Relaxed structures from a DFT study of an O vacancy near the interface of amorphous ZrO2 on amorphous Al2O3

They can include metastable forms and reference structures, such as a clean host or a free molecule. Learned potentials proposed many of the starting structures, and made any amorphous part.

A periodic cell (Al52O157Zr40, charge +2), relaxed in r2SCAN:
249
Lattice="11 0 0 0 11 0 0 0 23.5601" pbc="T T T"
Al 3.311 7.101 0.036
O 0.749 4.463 0.097
Zr 0.072 6.513 0.104
Zr 1.162 9.438 0.335
Zr 4.647 2.215 0.392
O 2.37 0.126 0.524
O 9.657 3.06 0.478
O 3.747 5.379 0.527
O 7.148 7.237 0.487
Zr 8.165 1.793 0.779
Zr 4.55 9.947 0.99
O 10.131 8.197 1.088
Zr 8.121 8.859 1.124
O 1.678 7.54 1.199
O 4.442 7.725 1.365
O 8.637 10.935 1.439
O 7.527 4.946 1.51
O 0.891 1.876 1.614
Zr 5.427 5.73 1.811
O 6.357 9.77 1.772
O 5.072 3.648 1.947
O 4.425 1.048 1.972
Zr 0.07 3.732 2.143
O 10.348 5.773 2.078
O 0.823 9.795 2.338
O 7.079 1.687 2.594
Zr 2.124 0.538 2.7
O 3.409 9.847 2.657
Zr 10.901 7.871 3.016
O 1.653 4.15 3.167
Zr 3.221 7.885 3.23
O 8.56 8.999 3.207
Zr 8.381 5.305 3.294
O 6.8 6.687 3.325
O 4.137 6.077 3.388
Zr 7.495 10.831 3.367
O 9.544 3.507 3.538
Zr 5.233 2.399 3.564
O 1.577 6.885 3.697
O 3.335 1.552 4.073
O 7.042 3.991 4.231
O 9.502 6.876 4.299
O 1.02 0.746 4.45
O 9.026 0.548 4.588
O 4.432 3.901 4.638
Zr 2.646 5.065 4.615
O 6.293 9.689 4.573
O 0.215 8.827 4.842
Zr 7.52 7.95 4.865
O 6.496 1.548 5.138
Zr 8.419 2.535 5.113
O 3.644 8.388 5.132
Zr 10.655 10.615 5.482
O 1.962 3.441 5.834
O 7.454 6.104 5.849
Zr 2.463 1.446 5.898
Zr 5.812 4.785 5.916
O 9.006 8.927 6.031
O 1.357 5.999 6.075
Zr 10.531 7.227 6.222
Zr 4.847 9.502 6.242
O 4.257 0.476 6.275
O 10.119 2.425 6.347
O 9.941 5.24 6.357
O 3.99 5.863 6.41
O 7.529 3.5 6.736
O 6.571 8.472 6.72
O 1.432 10.9 6.775
O 4.806 3.25 7.088
Zr 0.538 4.174 7.106
Zr 5.911 1.527 7.319
O 7.968 0.913 7.487
O 0.943 8.15 7.46
O 10.066 10.602 7.543
Zr 2.737 6.94 7.581
Zr 7.925 9.813 7.617
Zr 8.288 5.248 7.72
O 6.262 5.361 7.984
O 9.307 7.119 8.016
O 3.69 8.836 7.963
O 5.893 10.523 8
O 1.075 2.403 8.145
Zr 9.808 1.708 8.266
O 1.435 5.505 8.486
Zr 0.842 9.917 8.482
O 9.848 3.974 8.589
O 3.776 1.085 8.874
Zr 4.902 4.195 8.901
O 6.086 2.429 9.18
O 3.974 6.11 9.354
O 8.383 9.415 9.521
Zr 4.311 10.177 9.543
O 0.029 0.651 9.652
Zr 2.147 1.825 9.835
O 3.099 3.689 9.75
O 2.199 10.454 9.928
O 8.173 5.525 9.96
Zr 9.493 7.547 10.02
O 9.028 2.166 10.127
O 5.768 8.6 10.148
O 0.035 8.788 10.064
O 2.246 7.507 10.285
Zr 2.056 5.418 10.413
O 0.791 3.783 10.747
Zr 9.638 4.046 10.698
O 5.768 0.105 10.759
O 5.669 4.208 10.866
Zr 4.423 7.325 11.02
O 10.607 6.106 11.109
Zr 5.599 2.083 11.168
Zr 7.203 9.722 11.209
Al 6.97 5.253 11.3
Zr 10.167 0.864 11.53
O 3.702 9.171 11.476
O 3.696 1.776 11.564
Zr 1.585 9.046 11.572
O 8.455 7.976 11.666
O 1.265 1.494 11.877
O 8.194 0.411 12.002
O 3.208 5.951 12.132
O 6.231 6.625 12.089
O 10.142 2.801 12.329
O 8.141 4.468 12.335
O 10.913 10.106 12.334
Al 0.874 3.231 12.467
Al 10.805 6.367 12.89
Al 2.735 1.276 13.009
O 6.45 2.191 13.016
O 1.154 7.526 13.002
Al 7.518 7.415 13.116
O 6.878 9.15 13.178
O 0.652 4.855 13.288
O 2.121 10.45 13.391
Al 8.106 1.414 13.564
O 2.172 2.943 13.7
O 9.156 6.367 13.69
Al 2.717 6.64 13.724
O 4.214 0.628 13.927
O 9.859 0.802 13.883
O 3.701 8.115 14.021
Al 8.586 4.598 14.089
Al 0.311 10.636 14.056
Al 3.634 9.913 14.346
Al 5.605 1.539 14.444
O 8.667 2.881 14.517
O 4.433 5.716 14.583
O 7.044 0.509 14.762
O 6.8 7.185 14.815
Al 6.854 9.75 14.841
Al 1.571 4.244 14.888
Al 4.972 7.374 15.108
O 0.895 1.109 15.176
Al 10.264 2.107 15.157
O 1.917 6.04 15.226
O 10.821 9.598 15.402
O 5.228 9.437 15.451
O 5.208 2.788 15.607
O 10.943 3.781 15.569
Al 4.544 4.438 15.734
O 8.219 9.118 15.77
O 8.356 5.164 15.873
O 2.986 10.362 15.935
Al 8.197 7.243 16.021
O 2.853 3.934 16.224
Al 2.003 0.683 16.415
O 9.963 7.015 16.377
O 9.614 1.162 16.506
Al 9.292 10.355 16.536
Al 10.247 5.158 16.634
Al 0.053 8.384 16.682
O 4.329 7.266 16.784
Al 2.296 6.243 17.04
O 5.684 4.836 17.128
Al 4.382 10.139 17.118
O 5.158 0.667 17.385
Al 5.451 2.327 17.377
Al 7.515 4.624 17.422
O 1.619 7.901 17.373
O 7.187 2.795 17.523
O 0.737 5.474 17.531
O 7.341 7.078 17.602
O 2.428 1.642 17.746
Al 8.447 1.591 17.728
O 10.338 9.651 17.802
O 7.961 10.9 17.768
Al 2.54 3.469 17.976
Al 5.614 7.542 17.961
O 9.548 4.337 18.059
O 5.528 9.264 18.209
O 2.891 10.114 18.339
O 3.172 5.311 18.374
O 4.351 3.14 18.621
Al 4.903 4.974 18.767
Al 2.107 8.659 18.89
Al 6.904 10.128 18.919
O 1.133 3.532 19.094
Al 0.11 5.04 19.216
O 7.56 5.051 19.185
O 9.098 1.997 19.281
Al 2.683 0.496 19.443
O 5.409 6.596 19.399
Al 7.976 6.872 19.437
Al 10.671 10.351 19.405
O 0.839 0.628 19.627
O 9.723 6.771 19.61
Al 8.776 3.783 19.709
O 7.673 8.744 19.709
O 0.655 8.968 19.851
O 3.06 7.898 20.121
O 6.692 0.372 20.233
O 1.082 6.215 20.174
Al 0.938 2.295 20.335
O 2.704 1.974 20.419
O 5.325 4.415 20.489
Al 3.943 3.172 20.584
Al 10.963 7.52 20.584
O 9.431 10.743 20.556
Al 8.243 1.241 20.697
O 10.226 4.161 20.686
O 3.756 10.599 20.71
Al 2.684 6.26 20.925
O 7.796 3.003 21.003
Al 5.728 6.063 21.216
O 7.325 6.872 21.23
O 2.954 4.484 21.314
Al 5.282 0.243 21.412
Al 7.275 8.622 21.444
Al 3.981 8.828 21.352
O 5.05 2.178 21.561
O 5.68 9.317 21.666
Al 6.362 3.431 21.832
O 4.324 6.928 21.911
O 0.439 2.364 22.051
O 0.027 8.042 22.281
Al 9.525 10.592 22.313
O 8.462 0.981 22.465
Al 10.354 3.814 22.512
O 6.349 5.034 22.626
O 1.969 6.329 22.609
O 8.406 9.265 22.635
O 9.44 5.462 22.885
O 3.14 8.899 23.008
O 0.076 10.925 23.035
Al 2.498 4.518 23.081
O 5.145 0.32 23.19
Al 1.284 1.493 23.435
O 2.771 2.739 23.392
Al 7.774 5.71 23.433
O 6.589 2.66 23.468

A periodic cell (Al52O157Zr40), relaxed in r2SCAN:
249
Lattice="11 0 0 0 11 0 0 0 23.5601" pbc="T T T"
O 0.7 4.502 0.133
Al 3.275 7.125 0.074
Zr 0.015 6.551 0.152
Zr 4.62 2.25 0.422
Zr 1.107 9.456 0.381
O 9.604 3.082 0.51
O 3.719 5.399 0.542
O 7.083 7.247 0.499
O 2.304 0.14 0.573
Zr 8.121 1.779 0.818
Zr 4.476 9.975 1.036
O 10.096 8.278 1.054
Zr 8.036 8.904 1.075
O 1.666 7.538 1.256
O 4.373 7.761 1.408
O 8.592 10.928 1.422
O 7.429 4.976 1.588
O 0.846 1.932 1.663
O 6.305 9.807 1.763
Zr 5.34 5.779 1.876
O 4.333 1.068 1.99
O 4.995 3.662 2.002
O 10.216 5.855 2.112
Zr 10.995 3.798 2.158
O 0.769 9.786 2.398
O 6.953 1.609 2.585
O 3.336 9.862 2.705
Zr 2.08 0.586 2.767
O 1.608 4.307 3.079
Zr 10.641 8.028 3.065
O 8.494 8.931 3.126
Zr 2.968 7.919 3.241
Zr 8.274 5.329 3.4
O 3.932 6.13 3.372
O 6.644 6.696 3.372
Zr 7.41 10.777 3.455
Zr 5.176 2.38 3.595
O 9.482 3.584 3.569
O 1.256 7.035 3.9
O 3.291 1.586 4.12
O 9.063 0.717 4.218
O 6.934 3.917 4.226
O 9.382 6.94 4.401
O 0.976 0.733 4.474
O 6.051 9.564 4.469
Zr 2.644 5 4.616
O 4.391 3.905 4.705
Zr 7.448 7.939 4.884
Zr 8.348 2.494 5.034
O 10.908 8.946 4.971
O 6.481 1.43 5.139
O 3.426 8.393 5.146
Zr 10.408 10.817 5.535
O 1.803 3.4 5.657
O 7.499 5.976 5.722
O 8.478 9.639 5.667
Zr 2.333 1.409 5.982
Zr 5.8 4.755 6.001
Zr 10.872 7.144 6.092
O 1.573 5.924 6.176
Zr 4.761 9.447 6.156
O 4.151 0.42 6.292
O 10.034 1.967 6.293
O 10.166 5.164 6.303
O 4.137 5.918 6.449
O 7.695 3.45 6.727
O 6.488 8.312 6.673
O 1.299 10.857 6.788
O 4.847 3.261 7.213
Zr 0.717 4.123 7.224
Zr 5.745 1.424 7.449
O 1.082 8.091 7.47
O 7.78 0.813 7.648
Zr 8.47 5.239 7.558
Zr 7.806 9.698 7.592
O 9.924 10.461 7.592
Zr 2.859 6.905 7.697
O 9.363 7.315 7.668
O 1.553 2.324 7.926
O 5.817 10.364 7.942
O 6.405 5.298 7.992
O 3.746 8.749 7.977
Zr 9.548 1.624 8.267
O 9.987 3.746 8.452
Zr 0.744 9.876 8.473
O 1.522 5.453 8.557
O 3.972 1.009 8.879
Zr 5.09 4.221 9.067
O 6.168 2.419 9.249
O 4.085 6.067 9.432
O 10.994 0.748 9.541
O 8.395 9.3 9.508
O 8.572 5.59 9.596
Zr 4.308 10.059 9.553
Zr 2.242 1.784 9.793
O 3.197 3.652 9.795
O 2.188 10.436 9.843
Zr 9.464 7.452 9.923
O 8.919 2.184 10.147
O 0.054 8.72 10.066
O 5.795 8.503 10.174
O 2.281 7.417 10.302
Zr 2.101 5.344 10.509
O 0.793 3.723 10.65
Zr 9.57 4.067 10.65
O 5.827 10.964 10.698
O 5.578 4.057 11.113
O 10.638 6.073 11.112
Zr 4.49 7.274 11.091
Zr 5.635 1.904 11.15
Zr 7.284 9.629 11.205
Zr 10.175 0.867 11.483
O 3.71 1.592 11.46
O 3.683 9.124 11.468
O 8.443 7.85 11.601
Zr 1.562 8.962 11.589
O 1.28 1.451 11.771
O 8.194 0.371 11.955
O 8.175 4.455 12.212
O 3.26 5.908 12.201
O 10.161 2.755 12.296
O 6.158 6.554 12.251
O 10.929 10.117 12.311
Al 0.878 3.186 12.378
Al 6.44 4.802 12.424
Al 2.74 1.228 12.921
Al 10.79 6.29 12.887
O 6.458 2.158 12.987
O 1.15 7.466 13.034
Al 7.564 7.341 13.124
O 0.713 4.801 13.214
O 6.973 9.095 13.181
O 2.11 10.467 13.386
Al 8.104 1.376 13.535
O 2.228 2.903 13.542
O 9.124 6.332 13.695
Al 2.784 6.58 13.802
O 4.237 0.648 13.853
O 9.811 0.774 13.865
Al 8.35 4.588 14.14
O 3.565 8.18 14.14
Al 0.315 10.689 14.064
Al 3.571 10.001 14.42
Al 5.614 1.525 14.458
O 8.619 2.859 14.489
O 4.475 5.875 14.619
O 7.041 0.474 14.718
Al 1.564 4.068 14.848
Al 6.866 9.714 14.839
O 6.801 7.285 14.915
O 0.855 1.197 15.078
Al 10.22 2.141 15.098
Al 5.62 4.675 15.16
Al 4.934 7.542 15.182
O 2.017 5.806 15.251
O 5.194 9.487 15.425
O 10.809 9.645 15.396
O 5.292 2.916 15.489
O 10.855 3.833 15.486
O 8.228 9.181 15.829
O 3.005 10.723 15.945
O 8.425 5.218 15.964
Al 8.215 7.318 16.093
Al 2.189 1.3 16.23
O 2.408 3.155 16.171
O 9.991 7.08 16.381
O 9.634 1.223 16.502
Al 9.328 10.42 16.538
Al 10.254 5.184 16.598
Al 0.067 8.457 16.682
O 4.34 7.373 16.851
O 5.883 4.89 17.035
Al 2.278 6.242 16.991
Al 4.353 10.316 17.133
O 5.236 0.811 17.174
Al 5.5 2.484 17.253
O 1.64 7.916 17.327
O 7.251 2.846 17.535
Al 7.651 4.648 17.505
O 0.725 5.499 17.527
O 7.369 7.184 17.681
Al 8.504 1.651 17.752
O 10.35 9.694 17.815
O 8.02 10.971 17.814
O 2.464 1.517 17.94
Al 2.538 3.364 17.958
Al 5.627 7.66 18.001
O 9.579 4.364 18.093
O 3.193 5.173 18.08
O 5.573 9.402 18.181
O 3.012 10.066 18.394
O 4.406 3.157 18.563
Al 4.912 4.991 18.6
Al 2.152 8.654 18.862
Al 6.948 10.199 18.931
O 1.155 3.533 19.125
Al 0.147 5.041 19.205
O 7.614 5.108 19.245
O 9.121 2.052 19.325
O 5.324 6.596 19.35
Al 10.689 10.366 19.424
Al 2.671 0.491 19.451
Al 8.009 6.935 19.459
O 9.743 6.834 19.648
O 7.677 8.811 19.731
O 0.847 0.621 19.755
Al 8.807 3.831 19.773
O 0.692 8.976 19.828
O 1.13 6.228 20.152
O 3.055 7.909 20.153
O 6.686 0.418 20.262
Al 0.983 2.302 20.386
O 5.336 4.431 20.429
O 2.738 1.996 20.463
Al 3.97 3.21 20.559
Al 0.014 7.54 20.588
O 9.433 10.774 20.568
Al 8.247 1.276 20.717
O 10.249 4.234 20.732
O 3.734 10.626 20.766
Al 2.692 6.298 20.993
O 7.827 3.042 21.06
Al 5.699 6.069 21.17
O 7.264 6.92 21.189
O 2.975 4.516 21.337
Al 5.261 0.28 21.443
Al 7.235 8.655 21.437
Al 3.952 8.868 21.383
O 5.053 2.217 21.581
O 5.654 9.352 21.698
Al 6.36 3.455 21.842
O 4.311 6.945 21.934
O 0.421 2.399 22.092
O 0.042 8.057 22.292
Al 9.502 10.614 22.322
O 8.433 0.994 22.488
Al 10.318 3.843 22.544
O 6.337 5.058 22.602
O 1.933 6.342 22.643
O 8.388 9.277 22.609
O 9.384 5.489 22.94
O 3.094 8.918 23.036
Al 2.466 4.537 23.104
O 0.036 10.947 23.077
O 5.089 0.349 23.223
O 2.736 2.765 23.432
Al 1.246 1.523 23.488
O 6.566 2.694 23.502
Al 7.715 5.699 23.511

A periodic cell (Al52O157Zr40, charge +1, net moment 1 μB), relaxed in r2SCAN:
249
Lattice="11 0 0 0 11 0 0 0 23.5601" pbc="T T T"
O 0.693 4.499 0.136
Al 3.269 7.125 0.085
Zr 0.008 6.55 0.156
Zr 4.61 2.236 0.424
Zr 1.103 9.456 0.383
O 9.597 3.079 0.513
O 3.714 5.399 0.549
O 7.074 7.239 0.51
O 2.3 0.139 0.579
Zr 8.117 1.774 0.824
O 10.088 8.281 1.048
Zr 4.473 9.97 1.049
Zr 8.027 8.901 1.069
O 1.654 7.538 1.272
O 4.365 7.761 1.418
O 8.59 10.923 1.429
O 7.425 4.968 1.591
O 0.839 1.929 1.664
O 6.304 9.805 1.768
Zr 5.337 5.775 1.878
O 4.334 1.057 1.995
O 4.99 3.655 2.003
O 10.202 5.853 2.112
Zr 10.993 3.792 2.156
O 0.758 9.793 2.398
O 6.956 1.602 2.601
O 3.327 9.856 2.722
Zr 2.077 0.585 2.767
O 1.609 4.307 3.072
Zr 10.631 8.041 3.058
O 8.494 8.923 3.123
Zr 2.957 7.915 3.252
Zr 8.285 5.329 3.39
O 3.925 6.13 3.373
O 6.641 6.684 3.384
Zr 7.421 10.767 3.458
Zr 5.178 2.373 3.591
O 9.489 3.587 3.575
O 1.234 7.045 3.923
O 3.292 1.588 4.119
O 9.067 0.725 4.222
O 6.944 3.915 4.227
O 9.384 6.942 4.404
O 0.978 0.736 4.477
O 6.049 9.556 4.467
Zr 2.653 4.983 4.605
O 4.402 3.904 4.699
Zr 7.451 7.931 4.883
Zr 8.353 2.5 5.035
O 10.9 8.957 4.969
O 6.481 1.438 5.165
O 3.421 8.367 5.17
Zr 10.409 10.823 5.531
O 1.806 3.392 5.656
O 7.511 5.975 5.732
O 8.467 9.653 5.66
Zr 2.341 1.406 5.978
Zr 5.818 4.749 5.988
Zr 10.897 7.139 6.061
Zr 4.768 9.439 6.147
O 1.587 5.913 6.166
O 4.158 0.409 6.283
O 10.043 1.977 6.304
O 10.173 5.172 6.314
O 4.153 5.904 6.454
O 7.71 3.453 6.734
O 6.494 8.307 6.674
O 1.308 10.857 6.79
O 4.851 3.25 7.194
Zr 0.725 4.126 7.215
Zr 5.758 1.414 7.415
O 1.085 8.087 7.458
Zr 8.471 5.251 7.565
Zr 7.812 9.69 7.589
O 9.927 10.46 7.588
O 7.788 0.808 7.653
Zr 2.875 6.905 7.67
O 9.356 7.32 7.684
O 1.552 2.325 7.929
O 5.823 10.361 7.939
O 6.412 5.293 7.992
O 3.755 8.744 7.981
Zr 9.545 1.627 8.265
O 9.999 3.758 8.468
O 1.534 5.463 8.549
Zr 0.74 9.871 8.455
O 3.962 1 8.869
Zr 5.078 4.213 9.03
O 6.157 2.405 9.231
O 4.085 6.067 9.43
O 10.977 0.745 9.549
O 8.409 9.316 9.519
Zr 4.31 10.059 9.536
O 8.568 5.583 9.625
Zr 2.249 1.781 9.778
O 3.196 3.652 9.798
O 2.184 10.432 9.843
Zr 9.473 7.463 9.908
O 0.067 8.716 10.061
O 8.921 2.212 10.158
O 5.817 8.489 10.192
O 2.304 7.428 10.323
Zr 2.111 5.351 10.494
O 0.791 3.726 10.634
Zr 9.611 4.077 10.62
O 5.827 10.953 10.695
Zr 5.655 1.889 11.13
O 5.611 4.054 11.062
O 10.669 6.084 11.089
Zr 4.481 7.28 11.086
Zr 7.29 9.625 11.204
Zr 10.168 0.884 11.487
O 3.727 1.601 11.454
O 3.7 9.141 11.462
O 8.456 7.844 11.604
Zr 1.58 9 11.559
O 1.282 1.46 11.764
O 8.159 0.42 11.95
O 3.279 5.904 12.199
O 10.169 2.791 12.311
O 8.185 4.482 12.337
Al 6.465 4.795 12.341
O 6.179 6.528 12.286
O 10.923 10.132 12.302
Al 0.896 3.194 12.364
Al 2.745 1.232 12.909
Al 10.845 6.328 12.851
O 6.434 2.259 13.001
O 1.185 7.496 13.028
Al 7.593 7.341 13.125
O 0.754 4.828 13.181
O 6.996 9.094 13.188
O 2.113 10.473 13.383
Al 8.088 1.402 13.526
O 2.23 2.904 13.544
O 9.223 6.348 13.703
O 4.241 0.657 13.845
Al 2.756 6.605 13.771
O 9.798 0.779 13.855
Al 8.657 4.585 14.144
O 3.592 8.171 14.119
Al 0.308 10.685 14.057
Al 5.598 1.561 14.439
Al 3.581 10.001 14.411
O 8.604 2.852 14.507
O 4.505 5.85 14.601
O 7.017 0.506 14.698
Al 1.557 4.088 14.826
Al 6.865 9.75 14.828
O 6.827 7.235 14.892
O 0.843 1.198 15.077
Al 10.213 2.123 15.094
O 2.038 5.815 15.24
Al 4.959 7.54 15.157
O 10.792 3.89 15.398
Al 5.466 4.655 15.354
O 5.206 9.478 15.409
O 10.8 9.642 15.393
O 5.263 2.897 15.548
O 8.21 9.19 15.826
O 8.401 5.204 15.923
O 3.019 10.73 15.938
Al 8.203 7.333 16.098
Al 2.178 1.298 16.227
O 2.356 3.167 16.17
O 9.974 7.081 16.395
O 9.633 1.224 16.507
Al 9.321 10.419 16.546
Al 10.246 5.207 16.605
Al 0.063 8.458 16.686
O 4.351 7.349 16.82
Al 2.279 6.242 16.989
O 5.876 4.906 17.089
Al 4.338 10.292 17.149
O 5.251 0.762 17.245
Al 5.501 2.425 17.324
O 1.635 7.91 17.33
O 7.241 2.842 17.537
Al 7.664 4.644 17.508
O 0.724 5.486 17.517
O 7.363 7.162 17.677
Al 8.502 1.651 17.759
O 10.344 9.69 17.815
O 8.014 10.971 17.812
O 2.474 1.519 17.932
Al 2.522 3.363 17.962
Al 5.617 7.632 17.998
O 9.554 4.364 18.066
O 3.197 5.161 18.067
O 5.56 9.369 18.18
O 2.99 10.059 18.392
O 4.402 3.147 18.581
Al 4.902 4.976 18.653
Al 2.137 8.647 18.874
Al 6.929 10.195 18.922
O 1.137 3.531 19.12
Al 0.14 5.048 19.213
O 9.115 2.055 19.33
O 7.607 5.101 19.25
O 5.31 6.591 19.361
Al 10.679 10.364 19.427
Al 2.664 0.489 19.452
Al 8.008 6.929 19.462
O 9.746 6.812 19.636
O 0.837 0.622 19.739
O 7.678 8.807 19.718
Al 8.794 3.828 19.785
O 0.675 8.971 19.83
O 1.131 6.23 20.15
O 3.047 7.909 20.161
O 6.677 0.414 20.257
Al 0.965 2.299 20.385
O 5.32 4.429 20.448
O 2.721 1.994 20.463
Al 3.952 3.203 20.587
Al 0.004 7.533 20.591
O 9.426 10.775 20.57
Al 8.238 1.27 20.722
O 10.242 4.235 20.727
O 3.725 10.624 20.762
Al 2.686 6.302 21.008
O 7.816 3.035 21.066
Al 5.695 6.071 21.188
O 7.261 6.922 21.188
O 2.959 4.516 21.345
Al 5.255 0.272 21.444
Al 7.232 8.659 21.426
Al 3.945 8.868 21.388
O 5.045 2.211 21.592
O 5.649 9.349 21.686
Al 6.354 3.448 21.858
O 4.303 6.944 21.944
O 0.409 2.397 22.091
O 0.031 8.05 22.292
Al 9.497 10.612 22.325
O 8.424 0.99 22.492
Al 10.311 3.841 22.548
O 6.337 5.055 22.608
O 8.38 9.274 22.605
O 1.925 6.344 22.654
O 9.38 5.486 22.939
O 3.088 8.916 23.043
Al 2.458 4.536 23.115
O 0.034 10.945 23.073
O 5.08 0.336 23.225
O 2.729 2.762 23.432
Al 1.238 1.519 23.488
O 6.557 2.686 23.512
Al 7.714 5.693 23.518

A periodic cell (Al52O157Zr40, charge +1, net moment 1 μB), relaxed in r2SCAN:
249
Lattice="11 0 0 0 11 0 0 0 23.5601" pbc="T T T"
O 0.714 4.506 0.106
Zr 0.02 6.538 0.182
Zr 1.115 9.471 0.32
Zr 4.612 2.23 0.436
O 2.314 0.141 0.503
O 9.604 3.077 0.506
O 3.839 5.357 0.494
O 6.981 7.18 0.515
Zr 8.103 1.784 0.8
O 9.906 8.18 1.001
Zr 7.938 8.862 1.035
Zr 4.421 9.989 1.036
O 1.388 7.622 1.443
O 4.324 7.728 1.432
O 8.522 10.91 1.381
O 0.844 1.923 1.627
O 7.445 4.928 1.585
O 6.233 9.773 1.772
Zr 5.393 5.729 1.912
O 4.305 1.018 1.992
O 4.991 3.623 2.038
O 10.193 5.759 2.085
Zr 10.989 3.777 2.157
O 0.586 9.942 2.26
O 6.93 1.602 2.564
O 3.182 9.805 2.654
Zr 2.015 0.586 2.752
Zr 10.634 8.147 2.938
O 1.645 4.291 3.018
O 8.476 8.951 3.095
Zr 2.963 7.854 3.234
Zr 8.334 5.329 3.382
O 3.944 6.078 3.376
O 6.681 6.673 3.365
Zr 7.408 10.77 3.396
Zr 5.171 2.321 3.614
O 9.527 3.574 3.621
O 1.2 7.032 3.95
O 3.265 1.576 4.108
O 6.978 3.926 4.228
O 9.017 0.687 4.263
O 9.438 6.962 4.334
O 0.957 0.731 4.474
O 6.091 9.592 4.474
Zr 2.704 4.864 4.58
O 4.438 3.846 4.745
O 10.973 9.034 4.831
Zr 7.49 7.936 4.88
Zr 8.348 2.499 5.066
O 3.439 8.359 5.109
O 6.463 1.474 5.168
O 1.738 3.347 5.623
Zr 10.387 10.81 5.554
O 7.558 5.992 5.733
O 8.553 9.523 5.739
Zr 0.129 7.142 5.788
Zr 2.333 1.38 5.982
Zr 5.877 4.733 6.01
O 1.707 5.848 6.121
Zr 4.783 9.414 6.138
O 4.175 0.385 6.266
O 10.057 1.971 6.315
O 10.226 5.409 6.471
O 4.229 5.899 6.48
O 6.458 8.272 6.634
O 7.773 3.506 6.739
O 1.316 10.83 6.787
O 4.908 3.219 7.205
Zr 0.718 4.126 7.22
Zr 5.771 1.349 7.427
O 1.037 8.028 7.394
O 7.796 0.759 7.611
Zr 8.467 5.338 7.624
O 9.946 10.434 7.608
Zr 2.913 6.857 7.675
Zr 7.854 9.521 7.665
O 1.59 2.337 7.917
O 8.915 7.521 7.944
O 6.423 5.28 8.015
O 3.719 8.724 7.951
O 5.834 10.295 7.96
Zr 9.517 1.6 8.266
Zr 0.741 9.822 8.444
O 10.008 3.756 8.463
O 1.571 5.431 8.531
O 3.942 0.952 8.841
Zr 5.092 4.168 9.039
O 6.155 2.344 9.253
O 4.106 6.038 9.43
O 10.993 0.749 9.541
Zr 4.302 10.024 9.521
O 8.577 5.566 9.681
O 8.469 9.524 9.668
Zr 2.255 1.756 9.767
O 3.205 3.636 9.796
O 2.179 10.396 9.846
Zr 9.417 7.507 9.98
O 0.075 8.691 10.057
O 8.922 2.204 10.155
O 5.844 8.466 10.179
O 2.315 7.409 10.291
Zr 2.126 5.339 10.49
O 0.797 3.73 10.639
Zr 9.627 4.073 10.623
O 5.761 10.93 10.724
O 5.641 4.031 11.06
O 10.66 6.089 11.104
Zr 4.511 7.25 11.082
Zr 5.689 1.867 11.162
Zr 7.254 9.666 11.251
O 3.739 1.613 11.442
Zr 10.148 0.867 11.471
Zr 1.585 8.982 11.545
O 3.708 9.098 11.462
O 8.395 7.864 11.647
O 1.282 1.447 11.755
O 8.086 0.496 11.976
O 3.276 5.902 12.198
O 10.174 2.764 12.311
O 6.167 6.489 12.312
O 10.916 10.125 12.296
Al 0.898 3.178 12.359
O 8.201 4.475 12.37
Al 6.474 4.747 12.373
Al 2.75 1.228 12.889
Al 10.844 6.324 12.859
O 6.416 2.338 13.046
O 1.191 7.489 13.027
O 0.742 4.814 13.187
Al 7.553 7.341 13.154
O 6.955 9.1 13.231
O 2.115 10.47 13.382
O 2.236 2.9 13.538
Al 8.081 1.431 13.554
O 9.224 6.362 13.723
O 4.256 0.648 13.818
Al 2.756 6.609 13.77
O 9.779 0.765 13.865
Al 0.303 10.683 14.046
O 3.593 8.174 14.131
Al 8.683 4.594 14.163
Al 5.58 1.581 14.438
Al 3.583 10.006 14.412
O 8.613 2.86 14.532
O 4.485 5.836 14.611
O 6.995 0.532 14.718
Al 1.548 4.098 14.814
O 6.809 7.22 14.91
Al 6.85 9.774 14.857
O 0.842 1.203 15.058
Al 10.219 2.123 15.091
O 2.02 5.826 15.238
Al 4.95 7.528 15.163
O 10.787 3.901 15.404
Al 5.441 4.63 15.362
O 5.194 9.485 15.443
O 10.804 9.647 15.393
O 5.226 2.865 15.597
O 8.206 9.192 15.827
O 8.404 5.214 15.933
O 3.045 10.775 15.935
Al 8.206 7.329 16.088
Al 2.167 1.319 16.215
O 2.339 3.182 16.164
O 9.974 7.088 16.401
O 9.656 1.23 16.511
Al 9.326 10.425 16.54
Al 10.248 5.216 16.616
Al 0.06 8.463 16.686
O 4.326 7.329 16.82
Al 2.283 6.255 16.984
O 5.866 4.908 17.089
Al 4.332 10.291 17.161
O 1.632 7.921 17.332
O 5.28 0.73 17.389
Al 5.502 2.401 17.364
Al 7.653 4.664 17.513
O 0.72 5.512 17.536
O 7.241 2.852 17.555
Al 8.516 1.665 17.749
O 7.363 7.148 17.665
O 10.339 9.692 17.815
O 8.012 10.989 17.785
O 2.455 1.531 17.922
Al 2.503 3.375 17.956
Al 5.612 7.609 17.981
O 9.549 4.373 18.072
O 3.18 5.164 18.068
O 5.534 9.336 18.181
O 2.971 10.067 18.389
O 4.377 3.147 18.576
Al 4.88 4.967 18.64
Al 2.124 8.656 18.876
Al 6.889 10.229 18.869
O 1.123 3.546 19.118
Al 0.129 5.068 19.228
O 9.143 2.048 19.321
O 7.61 5.119 19.261
O 5.301 6.577 19.343
Al 2.647 0.506 19.438
Al 8.03 6.957 19.436
Al 10.665 10.367 19.427
O 9.764 6.825 19.632
O 0.822 0.626 19.728
O 7.685 8.845 19.656
Al 8.79 3.824 19.774
O 0.668 8.978 19.84
O 6.671 0.421 20.24
O 1.114 6.223 20.218
O 3.033 7.912 20.167
Al 0.938 2.306 20.369
O 5.304 4.418 20.427
O 2.696 2.006 20.458
Al 3.929 3.209 20.587
Al 0.002 7.548 20.616
O 9.417 10.767 20.577
Al 8.239 1.261 20.698
O 10.229 4.232 20.726
O 3.709 10.647 20.754
O 7.792 3.012 21.02
Al 2.685 6.308 21.024
Al 5.757 6.056 21.124
O 7.278 6.969 21.142
Al 3.948 8.905 21.347
Al 5.251 0.291 21.43
O 2.95 4.532 21.355
Al 7.228 8.702 21.355
O 5.026 2.209 21.583
O 5.644 9.371 21.64
Al 6.346 3.436 21.828
O 4.372 6.936 21.89
O 0.405 2.399 22.08
O 0.076 8.066 22.317
Al 9.466 10.612 22.336
O 8.41 1.004 22.475
Al 10.32 3.849 22.543
O 6.409 5.05 22.53
O 8.335 9.279 22.588
O 2.013 6.395 22.74
O 9.389 5.493 22.931
O 3.141 8.884 23.036
O 0.019 10.943 23.047
Al 2.489 4.542 23.13
O 5.09 0.336 23.218
O 2.742 2.768 23.431
Al 1.249 1.527 23.456
O 6.542 2.702 23.496
Al 7.725 5.673 23.517
Al 3.515 7.082 23.516
